Task: estimate the HSE06 (partly with r2SCAN force constants) + T-matrix and Boltzmann transport result for a substitutional W impurity at the In site (W_In) in indium gallium zinc oxide (ZnInGaO4) in R3m, No. 160 (modeled as ordered, q = +3 defects at 1E20/cm³, no phonon scattering by electrons or holes) (remark: the same calculation in r2SCAN missed its lab check on dopants that give free carriers; the defect's scattering is probably a little low; the change in the bonds probably reaches beyond the atoms calculated; the real, disordered material conducts heat much less well).
Answer: defect contribution to the mean phonon scattering rate at 0.5 THz 0.15 ns⁻¹, defect contribution to the mean phonon scattering rate at 1 THz 2.5 ns⁻¹, defect contribution to the mean phonon scattering rate at 1.5 THz 120 ns⁻¹, defect contribution to the mean phonon scattering rate at 2 THz 180 ns⁻¹, defect contribution to the mean phonon scattering rate at 3 THz 93 ns⁻¹ and defect contribution to the mean phonon scattering rate at 4 THz 140 ns⁻¹